1. CdSiAs2 [P-4m2]: r²SCAN+rVV10 density 5.08 g cm⁻³, signed distance to the hull of all other phases (positive above) 98 meV atom⁻¹, cohesive energy (E_coh) 3.16 eV per atom; vs expt.: CdSiAs2 (chalcopyrite, I-42d): density 5.117 g/cm³ (X-ray)
2. NaAlO2 [P4/nmm]: r2SCAN meta-GGA density 2.84 g cm⁻³, signed distance to the hull of all other phases (positive above) 263 meV atom⁻¹, cohesive energy (E_coh) 5.14 eV per atom; vs expt.: NaAlO2 (Pna21): density 2.69 g/cm³
3. GdFeCo2B2 [Cmmm]: r2SCAN meta-GGA density 8.74 g cm⁻³, signed distance to the hull of all other phases (positive above) 114 meV atom⁻¹, cohesive energy (E_coh) 5.39 eV per atom, DOS at EF 0.38 per eV per atom
4. LaAuCd [P-62m]: r2SCAN meta-GGA density 9.83 g cm⁻³, signed distance to the hull of all other phases (positive above) -29 meV atom⁻¹, DOS at EF 0.81 per eV per atom
5. BaPd2P2 [I4/mmm]: r²SCAN+rVV10 density 7.31 g cm⁻³, signed distance to the hull of all other phases (positive above) 63 meV atom⁻¹, cohesive energy (E_coh) 4.48 eV per atom, DOS at EF 0.38 per eV per atom
6. LiYFeH6 [F-43m]: r2SCAN meta-GGA density 3.61 g cm⁻³, signed distance to the hull of all other phases (positive above) -84 meV atom⁻¹, cohesive energy (E_coh) 3.25 eV per atom
7. potassium azide [P2/m]: r2SCAN meta-GGA density 1.98 g cm⁻³, signed distance to the hull of all other phases (positive above) 24 meV atom⁻¹, cohesive energy (E_coh) 3.97 eV per atom; vs expt.: KN3 (body-centred tetragonal, I4/mcm): density 2.04 g/cm³
8. silver nitrite [Imm2]: r²SCAN+rVV10 density 4.99 g cm⁻³, cohesive energy (E_coh) 3.60 eV per atom; vs expt.: density 4.453 g/cm³
9. Li3PbSb3Te7 [R3]: r²SCAN+rVV10 density 6.05 g cm⁻³, signed distance to the hull of all other phases (positive above) 19 meV atom⁻¹, cohesive energy (E_coh) 2.92 eV per atom
10. BiAlO3 [Cm]: r2SCAN meta-GGA density 7.92 g cm⁻³, cohesive energy (E_coh) 5.13 eV per atom; vs expt.: BiAlO3 (perovskite, R3c): density 8.201 g/cm³ (from unit-cell volume)
11. cadmium chloride [R-3m]: r²SCAN+D4 density 4.04 g cm⁻³, signed distance to the hull of all other phases (positive above) -135 meV atom⁻¹; vs expt.: density 4 g/cm³ (298 K)
12. Y2Mg3P4 [P63mc]: r2SCAN meta-GGA density 3.10 g cm⁻³, signed distance to the hull of all other phases (positive above) 46 meV atom⁻¹, cohesive energy (E_coh) 4.23 eV per atom
13. RaSr3 [P63/mmc]: DFT (PBEsol) density 3.67 g cm⁻³, DOS at EF 1.29 per eV per atom
14. PbNb2CCl2 [P-3m1]: r²SCAN+rVV10 density 6.57 g cm⁻³, signed distance to the hull of all other phases (positive above) 89 meV atom⁻¹, cohesive energy (E_coh) 5.45 eV per atom, DOS at EF 0.34 per eV per atom
15. YNi5H [P3m1]: r2SCAN meta-GGA density 7.59 g cm⁻³, signed distance to the hull of all other phases (positive above) 80 meV atom⁻¹, cohesive energy (E_coh) 4.47 eV per atom, DOS at EF 0.68 per eV per atom
16. HfWC2 [R-3m]: r2SCAN meta-GGA density 14.25 g cm⁻³, signed distance to the hull of all other phases (positive above) 129 meV atom⁻¹, cohesive energy (E_coh) 7.89 eV per atom, DOS at EF 0.26 per eV per atom
17. ordered TlI0.5Cl0.5 [P4/mmm]: r²SCAN+rVV10 density 7.45 g cm⁻³, signed distance to the hull of all other phases (positive above) 21 meV atom⁻¹, cohesive energy (E_coh) 2.82 eV per atom
18. ZrTi2O6 [P-31m]: r²SCAN+rVV10 density 4.75 g cm⁻³, signed distance to the hull of all other phases (positive above) 41 meV atom⁻¹, cohesive energy (E_coh) 7.14 eV per atom; vs expt.: ZrTi2O6 (srilankite, Pbcn): density 4.77 g/cm³
19. ThPtSi [I41md]: r2SCAN meta-GGA density 11.80 g cm⁻³, signed distance to the hull of all other phases (positive above) -59 meV atom⁻¹, cohesive energy (E_coh) 6.69 eV per atom, DOS at EF 0.71 per eV per atom
20. MoBTe3 [P-3m1]: r²SCAN+D4 density 6.79 g cm⁻³, signed distance to the hull of all other phases (positive above) 107 meV atom⁻¹
21. rock-salt cesium hydride [Fm-3m]: r²SCAN+rVV10 density 3.58 g cm⁻³, signed distance to the hull of all other phases (positive above) 6 meV atom⁻¹, cohesive energy (E_coh) 1.85 eV per atom; vs expt.: density 3410 kg/m³ (298 K), cohesive energy 82.7 kcal/mol, or 1.79 eV per atom (298 K)
22. TiAu2Zn [Fm-3m]: r2SCAN meta-GGA density 12.99 g cm⁻³, signed distance to the hull of all other phases (positive above) 15 meV atom⁻¹, cohesive energy (E_coh) 3.63 eV per atom, DOS at EF 0.51 per eV per atom
23. gallium vanadate [I-4]: r2SCAN meta-GGA density 2.62 g cm⁻³, signed distance to the hull of all other phases (positive above) 37 meV atom⁻¹, cohesive energy (E_coh) 5.44 eV per atom
24. LiYGe [Pnma]: r2SCAN meta-GGA density 4.62 g cm⁻³, cohesive energy (E_coh) 3.83 eV per atom, DOS at EF 0.112 per eV per atom
25. LiScSe2 [P3m1]: r²SCAN+rVV10 density 3.93 g cm⁻³, cohesive energy (E_coh) 4.61 eV per atom
26. NaCa2AsTe4 [Cm]: r2SCAN meta-GGA density 4.66 g cm⁻³, signed distance to the hull of all other phases (positive above) 83 meV atom⁻¹, cohesive energy (E_coh) 3.26 eV per atom
27. potassium iodate [Cm]: r²SCAN+rVV10 density 4.15 g cm⁻³, signed distance to the hull of all other phases (positive above) -99 meV atom⁻¹, cohesive energy (E_coh) 3.23 eV per atom; vs expt.: KIO3 (P1): density 3.979 g/cm³
28. Mg2CuZn3 [P63/mmc]: r2SCAN meta-GGA density 5.54 g cm⁻³, signed distance to the hull of all other phases (positive above) 13 meV atom⁻¹, cohesive energy (E_coh) 2.14 eV per atom, DOS at EF 0.28 per eV per atom
29. TiSBr [Pmmn]: rev-vdW-DF2 density 4.15 g cm⁻³, signed distance to the hull of all other phases (positive above) 6 meV atom⁻¹, DOS at EF 0.51 per eV per atom
30. CuPt3O4 [Pm-3n]: r2SCAN meta-GGA density 12.82 g cm⁻³, signed distance to the hull of all other phases (positive above) 145 meV atom⁻¹, cohesive energy (E_coh) 4.48 eV per atom, DOS at EF 0.44 per eV per atom
31. ThSiH [Cmcm]: r²SCAN+rVV10 density 8.74 g cm⁻³, cohesive energy (E_coh) 5.22 eV per atom, DOS at EF 0.425 per eV per atom
32. AgCuZrSe3 [Pmma]: r2SCAN meta-GGA density 6.15 g cm⁻³, signed distance to the hull of all other phases (positive above) 34 meV atom⁻¹, cohesive energy (E_coh) 4.18 eV per atom